Simulation summary

Crystal & System & Theory & Remark & Harmonic wavenumber of the band's lowest mode [cm-1] & Harmonic wavenumber of the band's highest mode [cm-1] \\
\hline
Si(100)-(2×1), with one H on each dimer atom & band of the rock of CH2 bonded to C and Si (mixed with the symmetric Si-O stretch of O bonded to C and Si; 2 modes per cell) at the reacting site after the step Si-H* + Si(nPr)(OMe)3 → Si-Si(nPr)(OMe)2* + MeOH, 1.2 nm² cell & r²SCAN+rVV10 & the product may have lower forms & 672 & 701 \\
amorphous SiO2 with 4.1 OH/nm² & band of the antisymmetric C-H stretch of CH3 bonded to Si (2 modes per cell) at the reacting site after the step O-H* + SiMe2(NMe2)2 → O-SiMe(NMe2)2* + CH4, 1.5 nm² per periodic cell & r²SCAN+rVV10 & such values missed their lab check in r2SCAN+rVV10; one small patch, and a learned potential made the glass; the product may have lower forms & 3101 & 3108 \\
(-111) facet of monoclinic HfO2 hydroxylated to 2.3 terminal and 2.3 bridging OH sites per nm² & band of the rock of CH3 bonded to Si (mixed with the antisymmetric Si-C stretch of CH3 bonded to Si; the 3rd highest in wavenumber of 3 such; 3 modes per cell) at the reacting site after the step O-H* + SiMe3(NMe2) → O-SiMe3* + HNMe2, 1.3 nm² per periodic cell & r²SCAN+rVV10 & such values missed their lab check in r2SCAN+rVV10; the product may have lower forms & 651 & 687 \\
Ge(100)-(2×1) surface made up of H–Ge–Ge–SH dimers with all SH groups on one side of the row & band of the Ge-H stretch of GeH bonded to three Ge (4 modes per cell), 1.3 nm² per periodic cell & r²SCAN+rVV10 & - & 2056 & 2080 \\
hydroxylated α-Al2O3(0001), with 15.3 bridging OH per nm² & band of the bend of OH bonded to two Al and Hf (mixed with the symmetric Hf-O stretch of O bonded to two Al and Hf; the 2nd highest in wavenumber of 3 such; 2 modes per cell) at the reacting site after the step O-H* + O-HfCl3* → (O)2HfCl2* + HCl (earlier: HfCl4 binds at O-H and loses Cl as HCl), 1.4 nm² cell & r²SCAN+rVV10 & such values missed their lab check in r2SCAN+rVV10; the product may have lower forms & 871 & 881 \\
β-Si3N4(10-10) with 4.5 NH2 and 4.5 NH per nm² & band of the symmetric N-H stretch of hydrogen-bonded NH2 bonded to Si (6 modes per cell), 1.3 nm² cell & r²SCAN+rVV10 & such values missed their lab check in r2SCAN+rVV10 & 3420 & 3432 \\
pristine Ru(0001) & band of the in-plane vibration of H bonded to three Ru (2 modes per cell) at the reacting site before the step F* + H* → HF (earlier: HF dissociates at a bond to H), 1.0 nm² per periodic cell & r²SCAN+rVV10 & such values missed their lab check in r2SCAN+rVV10 & 791 & 816 \\